{"compound": "C16H12Ag2N8", "space_group": "P-1", "system": "neutral C vacancy, site 2i at 0.43 0.39 0.61, C-rich", "method": "r²SCAN+rVV10", "Δμ_tot [μ_B]": 0.0}
{"compound": "BiCuW2O8", "space_group": "P-1", "system": "F on O's site, site 2i at 0.5 0.73 0.92, in the growth that favours it most", "method": "r²SCAN with HSE06 band edges", "remark": "further charges may be stable", "ΔHf (EF = E_VBM + Eg/2) [eV]": 1.07}
{"compound": "β-Mg2P2O7", "space_group": "C2/m", "system": "Cu on Mg's site", "method": "r²SCAN with HSE06 band edges", "emission linewidth at room temperature for hole capture by the -1 charge state [eV]": 0.77}
{"compound": "YAG (Y3Al5O12)", "space_group": "Ia-3d", "system": "Ta on Y's site", "method": "DD-RSH-CAM", "zero-phonon line for hole capture in charge state +1 [eV]": 4.41, "reorganisation energy λ for hole capture by a centre of charge +1 [eV]": 1.07, "mean phonon energy ħω for hole capture at q = +1 [meV]": 80, "lower-bound estimate of the Huang–Rhys parameter S for hole trapping in charge state +1": 13.3, "crossing-point barrier for nonradiative multiphonon hole capture by the center in charge state +1 [eV]": 2.63, "photoluminescence peak energy for radiative recombination of a valence-band hole with the defect in charge state +1 [eV]": 3.34}
{"compound": "Rb2Se2O7", "space_group": "C2/c", "system": "neutral Se vacancy, Se-rich", "method": "DFT-r2SCAN", "unrelaxed E_form [eV]": 11.47, "Δμ_tot [μ_B]": 0.0}
{"compound": "La5Ru2Sn(110) slab", "space_group": "I4/mcm", "system": "La4Ru2-terminated, with Ru beneath and, on the other side, Ru-terminated, with 2 La beneath", "method": "DFT-r2SCAN", "averaged surface energy E_surf [J/m^2]": 0.87, "average isotropic surface stress (positive = tensile) [N/m]": 0.4}
{"compound": "ilmenite-type TiSnO3", "space_group": "R-3", "system": "interstitial Sn, under the most favorable growth conditions for the defect", "method": "r²SCAN+rVV10 with HSE06 band edges", "remark": "further charges may be stable", "ΔHf (EF = E_VBM + Eg/2) [eV]": 1.75}
{"compound": "tetragonal silver tantalate(201) slab", "system": "terminated by half a layer of AgO, with O beneath", "method": "DFT-r2SCAN", "outward displacement of the outermost Ag atoms relative to the slab centre [Å]": 0.36, "outward displacement of the outermost O atoms relative to the slab centre [Å]": 0.18}